Task: estimate the LAK on r2SCAN geometries result for a Zn atom (with a share of the trapped electrons; neighbours O at 1.98, 2.04 and 2.23 Å; nearest metal Zn at 2.34 Å; 4.12 Å from the defect) at interstitial H (charge -1; as a hydroxyl; nearest metals Zn at 2.2 Å, Zn at 2.4 Å, Zn at 2.4 Å, Zn at 2.4 Å and Zn at 2.7 Å) in amorphous gallium zinc oxide with an atomic Ga:Zn ratio of 1:2 (remark: such values missed their lab check; a learned potential made the glass; metals trap two of the electrons, and in HSE06 such forms are almost never as stable as charge +1; includes a lasting rearrangement of the glass).
Answer: ⁶⁷Zn quadrupole coupling constant (C_Q) 23.0 MHz and ηQ 0.85

Task: estimate the DFT-r2SCAN result for a Zn atom (bonded to 4 O at 1.86 to 2.03 Å) in amorphous indium zinc oxide with an atomic In:Zn ratio of 1:2 (defect-free quenched configuration #6) (remark: such values missed their lab check; a learned potential made the glass).
Answer: ⁶⁷Zn quadrupole coupling constant (C_Q) 29.3 MHz and ηQ 0.69